Calculated properties

At the r2SCAN, from the optical spectrum level, Cu2SCl [I-42d] shows a free-carrier plasma frequency ωp of 2.64 eV.
According to at 0 K, r2SCAN, LiSi2As3 [Cmc2_1] has a largest clamped electro-optic coefficient of 5.29 pm/V, a n³r^S in the optimum orientation of 179.3 pm/V and a highest ratio of constant-strain n³r to relative permittivity along the field of 14.27 pm/V.